DFT results

Compound & Space group & Case & Functional & Remark & Result & measured \\
\hline
Ta2NbAu & P4/mmm & - & PET-MAD-S 1.6 (machine-learned potential) & - & modulus of rigidity (Hill average) 57.06 GPa; Hill Young's modulus E$_H$ 153.5 GPa; second-order elastic constant C$_{11}$ 208.9 GPa; second-order elastic constant C$_{12}$ 159.0 GPa; second-order elastic constant C$_{13}$ 125.1 GPa; second-order elastic constant C$_{33}$ 246.4 GPa & - \\
Ag2LaSi2 & P4/mmm & - & PBEsol & - & intrinsic resistivity at 300 K 13 μΩ cm & - \\
K$_2$Ti$_2$F$_4$Br$_3$Cl & I4mm & - & PBEsol & - & formation energy referenced to the P4/mmm phases of KTiF$_2$Cl$_2$ and KTiF$_2$Br$_2$ 1.998 meV atom⁻¹; isotropic Poisson ratio (VRH) 0.283; longitudinal sound velocity v$_l$ (polycrystalline) 4.950 km/s; transverse sound velocity v$_t$ of the polycrystalline aggregate 2.724 km/s; Debye characteristic temperature from elastic data 322.8 K & - \\
In$_4$Al$_4$NAs$_7$ & R3m & under 3 GPa pressure & HISS & - & calculated E$_g$ 0.4 eV & - \\
BaMg$_4$Ga$_2$Pb & P4/mmm & - & HSE06 & - & second-order elastic constant C$_{33}$ 72.91 GPa; second-order elastic constant C$_{44}$ 34.32 GPa; isotropic Poisson ratio (VRH) 0.212; longitudinal sound velocity v$_l$ (polycrystalline) 4.093 km/s; transverse sound velocity v$_t$ of the polycrystalline aggregate 2.475 km/s; Debye characteristic temperature from elastic data 273.8 K & - \\
CuAgAl$_2$C$_2$O$_2$Cl$_8$ & P1 & uniaxially strained by +1.5% along [010] & r2SCAN+D3(BJ) & - & calculated E$_g$ 3.9 eV & - \\
zinc-blende MgSe & F$\bar{4}$3m & -1.6% equibiaxial strain in (001) & GLLB-SC & - & calculated minimum direct band gap 5.015 eV & unstrained MgSe (zincblende, F-43m): band gap 4.0 eV \\
VZrS$_3$Se & Cm & - & HSE06+D3(BJ) & - & enthalpy of formation -1.4 eV per atom & - \\
MgScZn2 & Fm-3m & - & rSCAN & - & V/N 17 Å3/atom & - \\
dhcp Pd & P6$_3$/mmc & uniaxially strained by -1.6% along [11$\bar{2}$0] & r2SCAN & - & calculated E$_g$ 0.0 eV & unstrained Pd (Fm-3m): band gap 0 eV (a metal, no gap) \\
Pd$_5$Pb & C2/m & - & PBEsol & - & V/N 16 Å3/atom & - \\
Sn$_2$PtSeS$_5$ & Cm & - & rVV10 & - & enthalpy of formation -0.5 eV per atom & - \\
FeCu2Ga4 & I4/mmm & on the lattice of FeCu2Al4 & PBEsol & without LO-TO splitting & ω$_{max}$(Γ) 291 1/cm & - \\
ordered Hf$_{0.5}$Ti$_{0.5}$Ni$_3$ & P$\bar{6}$m2 & - & HSE06 & - & modulus of rigidity (Hill average) 83.81 GPa; Hill Young's modulus E$_H$ 220.9 GPa; second-order elastic constant C$_{11}$ 340.6 GPa; second-order elastic constant C$_{12}$ 139.4 GPa; second-order elastic constant C$_{13}$ 122.8 GPa; second-order elastic constant C$_{33}$ 365.9 GPa & - \\
MoRu3Si2 & P4/mmm & - & SG4 & - & V/N 13 Å3/atom & - \\
In$_2$Ga$_2$AlN$_5$ & I$\bar{4}$m2 & - & PET-OMat-S (machine-learned potential) & - & enthalpy of formation -0.4 eV per atom & - \\
Ca3ZnO4 & Cmmm & - & HSE06 & - & calculated E$_g$ 4.6 eV & - \\
Y2AgO2 & I4/mmm & - & r2SCAN+D3(BJ) & - & enthalpy of formation -2.7 eV per atom & - \\
Ta$_3$TiV$_2$C$_6$ & P3m1 & - & LDA & - & mean density of states in a window of roughly ±0.4 eV centred on E$_F$ 0.410 states/eV per atom & - \\
Rb$_2$PbCd$_2$Se$_4$ & C2/m & uniaxially strained by +2% along [010] & PET-OMat-S+D3(BJ) (machine-learned potential) & - & V/N 31 Å3/atom & - \\
cubic CdO2 & Pa-3 & -3.6% biaxial strain in the (110) plane & LDA & - & V/N 12 Å3/atom & - \\
Hf$_4$AgC$_2$S & P$\bar{6}$m2 & - & MACE-MPA-0 (machine-learned potential) & - & second-order elastic constant C$_{44}$ 68.67 GPa; isotropic Poisson ratio (VRH) 0.277; longitudinal sound velocity v$_l$ (polycrystalline) 4.651 km/s; transverse sound velocity v$_t$ of the polycrystalline aggregate 2.584 km/s; Debye characteristic temperature from elastic data 340.2 K & - \\
MgV2S6 & C2/m & - & B1WC & - & calculated E$_g$ 1.6 eV & - \\
Cs2SiCl5Br & I4mm & - & PET-OMat-S+D3(BJ) (machine-learned potential) & - & second-order elastic constant C$_{44}$ 7.66 GPa; isotropic Poisson ratio (VRH) 0.289; longitudinal sound velocity v$_l$ (polycrystalline) 2.491 km/s; transverse sound velocity v$_t$ of the polycrystalline aggregate 1.357 km/s; Debye characteristic temperature from elastic data 144.4 K & - \\